At the hybrid DFT (HSE06) level, a chromium-for-titanium substitution in rutile O$_2$Ti (space group #136) (net magnetization 0 μB (q = +2), 1 μB (q = +1)) (remark: a lower electronic state was found; depends on the cell's size; such barriers missed their lab check, and real ones can be far lower) shows a non-radiative electron-capture barrier by Marcus theory, starting from charge state +2 of 0.67 eV.
At the DFT (r2SCAN) level, a fluorine-for-carbon substitution paired with a carbon vacancy in 4H-CSi (hexagonal and quasi-cubic C sites, net spin 1 μB at charge +2 and 0 μB at charge +1, metastable configuration at charge +2) (remark: it has rearranged away from the named sites; such barriers missed their lab check, and real ones can be far lower) shows a non-radiative electron-capture barrier by Marcus theory, starting from charge state +2 of 1.28 eV, a classical hole capture barrier at charge +1 from the configuration coordinate diagram of 0.01 eV and a nonradiative hole capture barrier in the Marcus approximation, charge state +1 before capture of 0.01 eV.
At the DD-r2SCAN level, a niobium-for-hafnium substitution paired with a silicon-for-hafnium substitution in m-HfO$_2$ (M$_{tot}$ = 1 μ_B at q = 0, M$_{tot}$ = 2 μ_B at q = -1, metastable state at q = 0) (remark: such barriers missed their lab check, and real ones can be far lower) shows a non-radiative electron-capture barrier by Marcus theory, starting from charge state 0 of 0.24 eV.
At the DD-r2SCAN level, a zinc-for-hafnium substitution in HfO$_4$Zr (space group #7) (net magnetization 1 μB (q = -1), 0 μB (q = -2)) (remark: one charge is never the lowest (negative U); the carrier changes its orbital on the way; the host also self-traps holes; such barriers missed their lab check, and real ones can be far lower) shows a nonradiative hole capture barrier in the Marcus approximation, charge state -2 before capture of 0.00 eV.